DFT results

r²SCAN+rVV10 gives MoO2Cl2 adsorbed on a full inhibitor layer of hexamethyldisilazane (bound by SiMe3(NHSiMe3) → Si2C6H18N* + ½ H2; 1.7 per nm²) on clean TiN(100) surface (1.78 nm² surface unit cell) (remark: its electronic state is in doubt) a shortest distance from the molecule's Mo to the surface's N of 2.21 Å, a shortest distance from the molecule's O to the surface's Ti of 1.91 Å, a precursor Mo height above the top non-hydrogen atom of the undisturbed layer of -2.9 Å and a net charge of the adsorbed molecule by Bader charge analysis of -1.42 e.

transition-state theory on optB88-vdW//r²SCAN+rVV10 gives dichlorobis(cyclopentadienyl)hafnium adsorbed on a full inhibitor layer of acetic acid (bound by AcOH + OH* → C2H3O2* + H2O; 3.4 per nm²) on amorphous SiO2 with 4.1 OH/nm² (at a gas pressure of 10 Pa, in a 1.45 nm² simulation cell) (remark: not checked against measurements; one patch of a glass that a learned potential made; the slab has a lower form; with estimated vibrations) a log10(equilibrium coverage) of the molecularly adsorbed species at 250 °C, as a fraction of sites and with reactions neglected of -3.4.

transition-state theory on r²SCAN+rVV10 predicts that the etch step (*Ge)SiCl3 + *Ge-Cl → *Ge-*Ge + SiCl4(g) (SiCl4 leaving, with a neighbour's Cl; once the site has reacted with 2 Cl2; Ge in place of three of the site's Si neighbours) on (2×1)-reconstructed Si(100) carrying one Cl on every dimer atom (surface unit cell of 1.18 nm²) (remark: this method missed its lab check on barriers; includes the strain of a crowded layer) has a log10(k [s⁻¹]) of the activated step at 25 °C of 6.4, a log10(k [s⁻¹]) of the activated step at 250 °C of 9.3 and a log10(k [s⁻¹]) of the activated step at 600 °C of 10.8.

LAK on r²SCAN geometries gives an O atom (bonded to 3 Ga; 2.79 Å from the defect) (the higher in coupling of 2 such) at interstitial H (charge -1; as H on metal; nearest metals Ga at 1.5 Å, Ga at 2.3 Å, Ga at 3.0 Å, Ga at 3.4 Å and Ga at 3.5 Å) in Ga2O3 in the amorphous phase (remark: such values missed their lab check; a learned potential made the glass; usually not the lowest form at this charge; includes a lasting rearrangement of the glass) a ¹⁷O QCC (C_Q) of 5.16 MHz.

r²SCAN+rVV10//rev-vdW-DF2 gives the reaction HCOOH* → HCO* + OH* on Ru(0001) precovered with 1.9 (EtCp) per nm² (1.59 nm² surface supercell) (remark: the same calculation in rev-vdW-DF2 missed its lab check on clean surfaces' barriers; the clean surface's cell may differ in width) a change in apparent activation energy relative to the clean surface, both measured from the gas phase of 0.09 eV.

DFT (r2SCAN) predicts that planar layered-hexagonal GaN, constrained flat (in-plane lattice fixed to that of wurtzite (0001) at -2% biaxial strain) (remark: the same calculation in HSE06 missed its lab check) has a computed electronic band gap of 2.84 eV.

r²SCAN+rVV10 + harmonic transition-state theory on rescaled rev-vdW-DF2 geometries and vibrations gives F diffusion toward the bulk at the Si-terminated CoSi2(111) surface (adsorbed fluorine at 4.0 atoms per nm² (2 per cell), only the most loosely bound atom leaving the adlayer, from its most favorable surface site to its most favorable site at most 2.58 Å below the surface) (remark: not checked against measurements; the thin clean slab is slightly more stable with its upper planes slid) a log10 of the rate coefficient in 1/s at 200 °C of -38.8, a log10 of the rate coefficient in 1/s at 300 °C of -29.9 and a log10 of the rate coefficient in 1/s at 400 °C of -23.6.

r²SCAN ΔSCF gives Mg on Hf's site next to N on O's site in HfZrO4 in Pc (polar orthorhombic phase, Hf and Zr in alternate (001) planes, charge -1, on the O site with 2 Hf at 2.04 to 2.14 Å and 1 Zr at 2.17 Å, atom: N with 1 O at 1.52 Å, 1 Hf at 2.11 Å, 2 Zr at 2.19 to 2.69 Å and 1 Mg at 2.27 Å, part of the defect) (remark: such values missed their lab check) a ΔEB(N 1s) relative to N_O (q = -1) of 1.98 eV, an initial-state term of ΔEB(N 1s) (reference: N on the O site, defect charge -1) of 1.79 eV and a final-state contribution to the N 1s core-level shift relative to N on the O site in charge state -1 of 0.19 eV.

DFT (r2SCAN) predicts that an In atom (bonded to 5 O; 3.95 Å from the defect) at interstitial H (charge -1; as H on metal; nearest metals Ga at 1.6 Å, In at 2.2 Å, Zn at 3.5 Å, Zn at 3.8 Å and In at 4.0 Å) in InGaZnO4 in a low-density amorphous state at 4.75 g/cm³ (remark: such values missed their lab check, which had only other elements; a learned potential made the glass; usually not the lowest form at this charge) has a C_Q(¹¹⁵In) of 403 MHz and an asymmetry parameter η of the electric field gradient tensor of 0.38.

HSE06 on r²SCAN+rVV10 geometries gives a 4-layer stack of InSe in AbbA BaaB AbbA BaaB stacking (bottom-up stacking notation, uppercase anions) (remark: not checked against measurements) a CBM weight on layer 1 from the bottom of 19 %, a CBM weight on layer 2 from the bottom of 31 %, a CBM weight on layer 3 from the bottom of 31 % and a CBM weight on layer 4 from the bottom of 19 %.

one-shot HSE06 on r²SCAN+rVV10 orbitals and geometries predicts that a free-standing (110) slab of nonpolar orthorhombic (Pbcn) ZrO2 with 4 cation layers (H2O adsorbed on both surfaces at 3 per 39 Å² each, indexed to lattice parameters 5.0, 5.6 and 5.2 Å) (remark: this method missed its lab check; the Pbcn crystal isn't quite a minimum; it may have no barrier to the lower form; some molecules are loosely bound and turn easily; sensitive to the arrangement of H; only metastable; the k-mesh can miss a band edge) has an IE from the bulk valence band edge (two-face mean) of 8.08 eV.

a collision-limit estimate on CCSD(T)//PBE0-D3(BJ) predicts that the gas-phase reaction SnH2F2 → SnH2F + F (remark: not checked against measurements) has a log10 of an upper bound on the high-pressure rate constant in s⁻¹ at 200 °C of -37.2, a log10 of an upper bound on the high-pressure rate constant in s⁻¹ at 300 °C of -27.7 and a log10 of an upper bound on the high-pressure rate constant in s⁻¹ at 400 °C of -21.0.

PBE0-D3(BJ)/SMD//B3LYP-D4 predicts that the aqueous cleavage of the In-O bond of In(OH)2(H2O)-OSn(OH)3 (a cluster model of an oxide of In, Ga, Zn or Sn, such as IGZO or ITO) by HF with H3O⁺ (1 M pre-complexed etchant, +3 explicit H2O, new metal-ligand bond forms first) (remark: this method missed its lab check; the metal has fewer neighbors than in many solids, so may react far more easily than its film; the metal may hold too few waters; ωB97M-V's barriers on metals are below measured ones; forms with a further bridge, which can be much lower, were left out) has a Gibbs energy of activation at 25 °C taken as the largest increase from the reactants or any preceding minimum of 46.1 kJ mol⁻¹ and a log₁₀(k_TST/s⁻¹) per bond (25 °C, [preassociated etchant] = 1 M) of 4.7.

DFT-LDA gives wurtzite GaN alloyed with Zn and Zr at 12.5% and 12.5% of the cation sites, respectively (0 GPa, Ga36Zn6Zr6N48 quasirandom supercell, single configuration, one polar domain) (remark: not checked against measurements) a piezoelectric coefficient e33 of 1.89 C/m², a piezoelectric coefficient e31 of -0.67 C/m², a piezoelectric coefficient e15 of -0.30 C/m² and an e31,f of -1.48 C/m².

optB88-vdW//rev-vdW-DF2 gives the reaction cyclo[C(CH3)CH2CH2CHCH]* → MeCpH* + H* on Ir(211) (MeCpH: 1-methylcyclopentadiene) (remark: the same calculation in rev-vdW-DF2 missed its lab check) an ETS − EIS, with the adsorbed reactant as initial state of 0.22 eV.

DFT (PBEsol) predicts that P42/nmc ZrO2 containing 6.25 cation% La, 3.12 cation% Ti and compensating vacancies on 1.56% of O sites (zero external stress, random alloy modelled by one Zr29La2TiO63 SQS) (remark: not checked against measurements) has a tr(ε∞)/3 of 5.54.

hybrid DFT (HSE06) predicts that interstitial H in zinc-blende GaP in F-43m (in the lowest form on its migration path) (remark: not checked against measurements) has an Ω_rel for q = +1 with EF at the valence-band maximum of 11.8 Å3 and a relaxation volume in charge state +1 with the Fermi level at the conduction band minimum of 8.6 Å3.

hybrid DFT (HSE06) gives H_i in a-In-Ga-Zn-O (In:Ga:Zn = 1:3:6) (EF at CBM, ½H2 as reference state, 154-atom structure no. 7) (remark: a learned potential made the glass; not checked against measurements) an E_f at the most stable site (q = +1) of -0.56 eV and a formation energy at the energetically preferred site for net charge -1, taking only the hydride form for the -1 state of 0.14 eV.

ωB97M-V/SMD//B3LYP-D4 gives the first transition state in the aqueous cleavage of the Si-F bond of Si(SiH3)3-F (a cluster model of silicon after a halogen's etch) by water (3 further explicit waters, in pure water, associative path; at this point: Si-O forms and 2 H transfers) a Si(central)–F(leaving) Wiberg index of 0.36, a central Si atomic charge (IAO) of 0.59 e, an intrinsic atomic orbital (IAO) charge of the departing fluorine of -0.69 e and a Wiberg bond index (WBI) for the incipient Si–O bond of 0.45.

DFT-LDA gives Hf0.5Zr0.5O2 (polar orthorhombic Pca2₁) doped with Ga on 6.25% of the cation sublattice and charge-balanced by vacancies on 1.56% of O sites (Hf15Zr15Ga2O63 SQS supercell, one configuration, matched to the polar phase's (111) plane at -1% biaxial strain, own lowest-energy orientation) (remark: not checked against measurements) an energy referenced to the polar Pca21 film of 0.0 meV per formula unit.

HISS gives near-interfacial nitrogen vacancy in the Al2O3/Al0.25Ga0.75N(0001) system (1.5 Å into Al0.25Ga0.75N from interface 1, Ga face (0001) of Al0.25Ga0.75N against Al2O3, site bonded to 1 Al + 3 Ga) (remark: one site in one model; the same calculation in HSE06 missed its lab check) an effective U for charge state -1 of 1.01 eV and an effective U for charge state -2 of 0.01 eV.

ωB97M-V//PBE0-D3(BJ) predicts that the gas-phase reaction Zr(OtBu)4 + H2S → Zr(OtBu)3(SH) + tBuOH (remark: not checked against measurements; the saddle lies below the separated products; the barrier from the reactants' complex may be much higher) has a HTS − ΣH(separated reactants) at 298 K, one step of 6.8 kJ mol⁻¹, a Δ‡G (one step, 298 K, 1 bar, from separated reactants) of 66 kJ mol⁻¹, a Δ‡G (one step, 500 K, 1 bar, from separated reactants) of 106 kJ mol⁻¹ and a Δ‡G (one step, 700 K, 1 bar, from separated reactants) of 146 kJ mol⁻¹.

RPBE gives N diffusing along the Σ7 (321) grain boundary with symmetric tilt about [-111] in face-centred cubic Rh (remark: the same calculation in r2SCAN missed its lab check) a Q along [-111] (formation + migration) of 0.69 eV, a Q along [1-45] (formation + migration) of 0.83 eV, an activation energy in the easiest direction minus the bulk value of -0.44 eV and an activation energy in the easiest direction minus the bulk value, plus the segregation energy of -1.29 eV.

r²SCAN + T-matrix and Boltzmann transport predicts that a Mg-on-B substitution in cubic BN ([defect] = 1×10²⁰ cm⁻³, q = -1, ignoring scattering from mobile carriers) (remark: this method missed its lab check on dopants that give free carriers; the defect's scattering is probably a little low) has a κ_lat(200 K) of 714 W m⁻¹ K⁻¹, a κ_lat(400 K) of 314 W m⁻¹ K⁻¹ and a κ_lat(600 K) of 255 W m⁻¹ K⁻¹.